Simulation summary

At the r²SCAN level, Zr2V2C3N (R-3m) shows a density of 6.463 g/cm³, a mean distance to the nearest neighbour of 2.185 Å, a lattice constant a of 3.160 Å, a lattice constant c of 29.80 Å and a mean distance from the Zr site to its 6 nearest neighbours of 2.270 Å. According to r²SCAN, monoclinic Pt2ZnSi2 (C2/m) has a density of 10.59 g/cm³, a mean distance to the nearest neighbour of 2.459 Å, a lattice constant a of 5.484 Å, a lattice constant b of 6.835 Å, a lattice constant c of 4.508 Å and a β of the conventional cell of 108.2 °. According to GGA-PBEsol, orthorhombic Co3P4 (Immm) (remark: doubtful: the cells may differ in a second way, such as a distortion that only some of them made, so their differences needn't come from the stated change) has a density of 5.694 g/cm³ and a mean distance to the nearest neighbour of 2.307 Å. At the GGA-PBEsol level, PdSnBiSb (Pm) shows a density of 7.511 g/cm³, a mean distance to the nearest neighbour of 2.666 Å, a lattice constant a of 7.184 Å, a lattice constant b of 4.327 Å, a lattice constant c of 7.908 Å and a β of the conventional cell of 91.14 °. According to r²SCAN, cubic BaSrHgGe (F-43m) has a density of 6.444 g/cm³, a mean distance to the nearest neighbour of 3.467 Å, a lattice constant a of 8.008 Å and a mean distance from the Ge site to its 8 nearest neighbours of 3.467 Å. At the r²SCAN level, rhombohedral AlTi2NbN4 (R3m) shows a density of 5.915 g/cm³, a mean distance to the nearest neighbour of 2.084 Å, a lattice constant a of 2.957 Å, a lattice constant c of 30.22 Å and a mean distance from the Al site to its 6 nearest neighbours of 2.042 Å. According to r²SCAN, trigonal PbMg5S4Se2 (P3m1) has a density of 3.357 g/cm³, a mean distance to the nearest neighbour of 2.514 Å, a lattice constant a of 4.115 Å, a lattice constant c of 20.75 Å and a mean distance from the Mg site to its 4 nearest neighbours of 2.483 Å. At the r²SCAN level, monoclinic Rh2Co (C2/m) shows a density of 11.22 g/cm³, a mean distance to the nearest neighbour of 2.576 Å, a lattice constant a of 9.641 Å, a lattice constant b of 2.676 Å, a lattice constant c of 6.274 Å and a β of the conventional cell of 104.4 °. According to GGA-PBEsol, cubic Fe13Ge3 (Pm-3m) (ε_biax = +1.5% in the (001) plane) has a density of 8.708 g/cm³, a mean distance to the nearest neighbour of 2.434 Å, a shortest distance from Fe to its first shell of neighbours of 2.422 Å, a longest distance from Fe to its first shell of neighbours of 2.468 Å and a strain normal to the (001) plane of -1.938 %. According to r²SCAN, Mg3La3NiPd2 (P-62m) has a density of 5.972 g/cm³, a mean distance to the nearest neighbour of 2.920 Å, a lattice constant a of 7.690 Å, a lattice constant c of 4.132 Å and a mean distance from the Ni site to its 9 nearest neighbours of 2.867 Å. At the r²SCAN level, monoclinic In2B3P4Sb (Cm) shows a density of 4.787 g/cm³, a mean distance to the nearest neighbour of 2.113 Å, a lattice constant a of 11.76 Å, a lattice constant b of 3.635 Å, a lattice constant c of 9.154 Å and a β of the conventional cell of 115.9 °. According to GGA-PBEsol, rhombohedral CdWF6 (R-3) has a density of 3.736 g/cm³, a mean distance to the nearest neighbour of 2.055 Å, a lattice constant a of 5.912 Å, a lattice constant c of 18.07 Å and a mean distance from the W site to its 6 nearest neighbours of 1.850 Å.